Calculated properties

bare Ru(0001) surface, surface Ru atom (bonded to 9 Ru, and to I and Hf of the adsorbate; 0.1 Å above the adsorbate-free surface's top heavy atom; one of 2 alike) beside intact adsorbed HfI4, surface coverage 0.99 nm⁻² by PBEsol ΔSCF on r²SCAN+rVV10 geometries (remark: its lab check passed, but had no case like this; partly dissociated, with a bond stretched by over 18%) => Fermi-referenced Ru 3d5/2 XPS binding energy calibrated to a single measured peak 279.66 eV, Ru 3d5/2 core-level shift with respect to the substrate line -0.33 eV